Computed values

crystal  space group  theory  result
monoclinic Ba₅PN₅  C2/m, No. 12  r2SCAN  closest P–N contact distance 1.67 Å; closest Ba–N contact distance 2.51 Å
hexagonal AgBiTeSe  P6₃mc, No. 186  r²SCAN+rVV10  volume per atom 30 Å³/atom